CoNi4Cu3 (P3m1) by EAM (force field) → elastic constant C44 48.46 GPa, Poisson's ratio (Hill average) 0.299
RuRh4Pt7 (P-3m1) by PET-OMAD-S (machine-learned potential) → elastic constant C44 96.77 GPa, Poisson's ratio (Hill average) 0.323
tetragonal FePd₂Cu (#139) by EAM (force field) → elastic constant C44 78.28 GPa, Poisson's ratio (Hill average) 0.370, longitudinal speed of sound in a polycrystal 4.668 km/s, transverse speed of sound in a polycrystal 2.118 km/s, elastic Debye temperature 299.2 K
rhombohedral Zr₆Fe₇ (#166) by PET-OMat-S (machine-learned potential) → elastic constant C44 42.56 GPa, Poisson's ratio (Hill average) 0.314, longitudinal speed of sound in a polycrystal 4.800 km/s, transverse speed of sound in a polycrystal 2.499 km/s, elastic Debye temperature 331.5 K
tetragonal TiNiAg (#107) by MACE-MPA-0 (machine-learned potential) → elastic constant C44 63.23 GPa, Poisson's ratio (Hill average) 0.332
tetragonal AuCu₃Al₂ (#141) by PET-OMat-S (machine-learned potential) → elastic constant C44 60.03 GPa, Poisson's ratio (Hill average) 0.369
tetragonal Mg₂HgZnS₄ (#121) by PBEsol → elastic constant C44 28.85 GPa, Poisson's ratio (Hill average) 0.354, longitudinal speed of sound in a polycrystal 4.686 km/s, transverse speed of sound in a polycrystal 2.230 km/s, elastic Debye temperature 265.4 K
tetragonal TaRuO₄ (#109) by MACE-MPA-0 (machine-learned potential) → elastic constant C44 78.75 GPa, Poisson's ratio (Hill average) 0.341, longitudinal speed of sound in a polycrystal 6.499 km/s, transverse speed of sound in a polycrystal 3.190 km/s, elastic Debye temperature 472.8 K